First-principles data

crystal, symmetry, theory, volume [Å^3/atom]
RuAl2, Fddd, DFT (r2SCAN), 14